Simulation summary

| Formula | System | Theory | Remark | Change in n-type Schottky barrier height (doped − undoped) [eV] |
|---|---|---|---|---|
| Pt_Ti substitutional defect at the interface between TiN(001) and InP(001) | areal density 0.72 × 10¹⁴ cm⁻² | r²SCAN | the Fermi level reaches a band edge; an idealized interface; this method failed its lab check on Si and Ge | -0.13 |
| B_Si substitutional defect at the Si(001)/C49-TiSi$_2$(010) interface | areal density 1.69 × 10¹⁴ cm⁻² | HSE | another sort of site lies lower; an idealized interface; the same calculation in r2SCAN failed its lab check | 0.42 |
| F_i at the NiGe(001)/Ge(001) interface | areal density 1.03 × 10¹⁴ cm⁻² | r²SCAN | another sort of site lies lower; the Fermi level reaches a band edge; an idealized interface; this method failed its lab check | 0.01 |
| B substituting for Ge at the NiGe(001)/Ge(001) interface | areal density 1.03 × 10¹⁴ cm⁻² | HSE | another sort of site lies lower; the Fermi level reaches a band edge; a coarse k-mesh; an idealized interface; the same calculation in r2SCAN failed its lab check | -0.01 |